Calculated properties

compound & case & functional & remark & enthalpy of mixing from the two-dimensional end members SnTe2 and SnSe2 of the same structure type [meV/atom] \\
\hline
SeSnTe & two-dimensional structure & revPBE & doubtful: it includes the strain energy of another functional's geometry & 10.18 \\